Calculated properties

1. wurtzite AlN [P63mc], Ca on Al's site next to a vacancy of N, net spin 1 μB at charge -1 and 0 μB at charge -2: DD-r2SCAN mass-weighted displacement ΔQ between the charge states (-1/-2) 2.37 amu^½ Å, largest displacement of an atom between the charge states (-1/-2) 0.20 Å
2. rutile titanium dioxide [#136], Ti-site Hg, total magnetization (μB): 1 for q = -1, 0 for q = -2: HSE06 hybrid DFT (remark: one charge is never the lowest (negative U); depends on the cell's size) mass-weighted displacement ΔQ between the charge states (-1/-2) 2.82 amu^½ Å, largest displacement of an atom between the charge states (-1/-2) 0.16 Å